Calculated properties

Calculations on ZnTiF6 [R-3] with DFT-r2SCAN yield a static dielectric constant of 8.6. With r²SCAN+D3(BJ), we obtain for MgSc₂GeN₄ [I4̄2m] a static dielectric constant of 10.7. With DFT-r2SCAN, we obtain for SrCa₂Se₃ [Immm] a static dielectric constant of 11.3. With DFT-PBEsol, we obtain for K3PS4 [I-43m] a static dielectric constant of 8.8.